Calculated properties

ilmenite-type NaMgCl3 by r2SCAN → shear modulus G 15.0 GPa, modulus of elasticity 38.8 GPa, Poisson's ratio (μ) 0.29, theoretical density 2.24 g/cm^3, modulus of hydrostatic compression 31.3 GPa, universal anisotropic index 0.24
nickel bromide [#166] by r2SCAN+U+rVV10 → shear modulus G 16.3 GPa, modulus of elasticity 41.0 GPa, Poisson's ratio (μ) 0.26, theoretical density 5.11 g/cm^3, modulus of hydrostatic compression 23.2 GPa, universal anisotropic index 3.9 [experimental value: density 5.098 g/cm³ (300 K), bulk modulus 26.8 GPa]
Ta6Co16Ge7 [#225] by r2SCAN → shear modulus G 117 GPa, modulus of elasticity 299 GPa, Poisson's ratio (μ) 0.27, theoretical density 11.6 g/cm^3, modulus of hydrostatic compression 221 GPa, universal anisotropic index 0.00
FeCoRhGa [#216] by r2SCAN → shear modulus G 86.0 GPa, modulus of elasticity 226 GPa, Poisson's ratio (μ) 0.32, theoretical density 9.47 g/cm^3, modulus of hydrostatic compression 205 GPa, universal anisotropic index 1.2
Mg4Rh2GeSi [#187] by r2SCAN → shear modulus G 61.5 GPa, modulus of elasticity 153 GPa, Poisson's ratio (μ) 0.24, theoretical density 4.93 g/cm^3, modulus of hydrostatic compression 91.3 GPa, universal anisotropic index 0.31
SrMg2RhZn [#123] by r2SCAN → shear modulus G 16.8 GPa, modulus of elasticity 45.7 GPa, Poisson's ratio (μ) 0.36, theoretical density 4.18 g/cm^3, modulus of hydrostatic compression 52.9 GPa, universal anisotropic index 7.6
YMgAlGe2 [#156] by r2SCAN → shear modulus G 52.2 GPa, modulus of elasticity 126 GPa, Poisson's ratio (μ) 0.21, theoretical density 4.36 g/cm^3, modulus of hydrostatic compression 71.6 GPa, universal anisotropic index 0.08
La3GaOS5 [Pnma] by r2SCAN → shear modulus G 41.4 GPa, modulus of elasticity 105 GPa, Poisson's ratio (μ) 0.27, theoretical density 5.00 g/cm^3, modulus of hydrostatic compression 75.2 GPa, universal anisotropic index 0.06
NASICON-type silver zirconium phosphate by r2SCAN → shear modulus G 45.2 GPa, modulus of elasticity 120 GPa, Poisson's ratio (μ) 0.33, theoretical density 3.68 g/cm^3, modulus of hydrostatic compression 117 GPa, universal anisotropic index 0.30
Cd2ZnSe3 [#44] by r2SCAN+rVV10 → shear modulus G 18.3 GPa, modulus of elasticity 49.7 GPa, Poisson's ratio (μ) 0.36, theoretical density 5.56 g/cm^3, modulus of hydrostatic compression 58.0 GPa, universal anisotropic index 1.1
Sr2GdMoO6 [#14] by r2SCAN+U → shear modulus G 65.8 GPa, modulus of elasticity 171 GPa, Poisson's ratio (μ) 0.30, theoretical density 6.14 g/cm^3, modulus of hydrostatic compression 142 GPa, universal anisotropic index 0.29
C16H38Br2N2O2 [#2] by r2SCAN+rVV10 → shear modulus G 4.9 GPa, modulus of elasticity 13.1 GPa, Poisson's ratio (μ) 0.34, theoretical density 1.51 g/cm^3, modulus of hydrostatic compression 13.2 GPa, universal anisotropic index 5.3
La3YO6 [R-3] by r2SCAN → shear modulus G 45.8 GPa, modulus of elasticity 122 GPa, Poisson's ratio (μ) 0.34, theoretical density 5.71 g/cm^3, modulus of hydrostatic compression 124 GPa, universal anisotropic index 0.32
HfCoGa [#189] by r2SCAN → shear modulus G 79.6 GPa, modulus of elasticity 204 GPa, Poisson's ratio (μ) 0.28, theoretical density 11.3 g/cm^3, modulus of hydrostatic compression 155 GPa, universal anisotropic index 0.62
fluorite-type cobalt disilicide by r2SCAN → shear modulus G 79.6 GPa, modulus of elasticity 211 GPa, Poisson's ratio (μ) 0.32, theoretical density 5.09 g/cm^3, modulus of hydrostatic compression 198 GPa, universal anisotropic index 0.53 [experimental value: Young's modulus 160 GPa, density 4.9 g/cm³ (300 K); CoSi2 (Fm-3m): bulk modulus 158 GPa (298 K, 660 Å film on Si(100), from fitted C11 and C12, Brillouin scattering)]
NH4PO2N2H4 [P21/c] by r2SCAN+rVV10 → shear modulus G 8.8 GPa, modulus of elasticity 23.7 GPa, Poisson's ratio (μ) 0.35, theoretical density 1.60 g/cm^3, modulus of hydrostatic compression 23.6 GPa, universal anisotropic index 1.5